DFT results

monoclinic Ba₂LaInSe₄ (P2/m) by r2SCAN+rVV10 => band center ε_5s − E_VBM of occupied In states -3.17 eV, number of electrons in occupied 5p states per In atom 1.1, number of electrons in occupied 4p states per Se atom 5.0, band center ε_4p − E_VBM of occupied Se states -2.81 eV
orthorhombic KAmBr₃ (Cmcm) by r2SCAN+rVV10 => band center ε_4p − E_VBM of occupied Br states -4.64 eV
rhombohedral KNa₂PuBr₆ (R3) by r2SCAN+U => band center ε_4p − E_VBM of occupied Br states -1.88 eV
tetragonal zinc indium telluride (ZnIn₂Te₄) (I4̄) by r2SCAN+rVV10 => band center ε_5s − E_VBM of occupied Te states -10.84 eV, number of electrons in occupied 5p states per Te atom 4.5, band center ε_5p − E_VBM of occupied Te states -2.24 eV
orthorhombic silver thioarsenate (Ag₃AsS₄) (Pmn2₁) by r2SCAN meta-GGA => band center ε_3p − E_VBM of occupied S states -3.18 eV
rhombohedral Na₂TlAgBr₆ (R3) by r2SCAN+rVV10 => band center ε_4p − E_VBM of occupied Br states -1.89 eV
orthorhombic Tl₂HgI₂Br₂ (Ama2) by r2SCAN+rVV10 => band center ε_5p − E_VBM of occupied I states -1.47 eV, number of electrons in occupied 4p states per Br atom 5.5, band center ε_4p − E_VBM of occupied Br states -1.84 eV
BaCuScTeS2 (Cmcm) by r2SCAN+rVV10 => band center ε_5s − E_VBM of occupied Te states -11.49 eV, number of electrons in occupied 5p states per Te atom 4.9, band center ε_5p − E_VBM of occupied Te states -3.07 eV, number of electrons in occupied 3p states per S atom 5.1, band center ε_3p − E_VBM of occupied S states -3.55 eV
Na3LiTh2Te6 (C2/m) by r2SCAN+rVV10 => band center ε_5p − E_VBM of occupied Te states -1.32 eV
PbMn5Cl12 (C2/m) by r2SCAN+U+rVV10 => band center ε_3p − E_VBM of occupied Cl states -2.48 eV
monoclinic gallium telluride by r2SCAN+rVV10 => band center ε_5p − E_VBM of occupied Te states -2.76 eV
CuGaI4 (I-4) by r2SCAN+rVV10 => band center ε_5p − E_VBM of occupied I states -2.53 eV